Q: What does DFT (r2SCAN) give for Ag3La2Ba2O8 [I4/mmm]?
A: The calculated band-gap energy is 0.0 eV.

Task: estimate the r²SCAN+rVV10 result for TlNaS [R-3m].
Answer: shear elastic modulus 9 GPa and Young's modulus 24 GPa

Task: estimate the DFT (r2SCAN) result for V2Mn2O7 [Fdd2].
Answer: ΔEf -2.4 eV per atom

Task: estimate the DFT (r2SCAN) result for RhTlTe2 [R-3m] (spin-restricted).
Answer: calculated band-gap energy 0.0 eV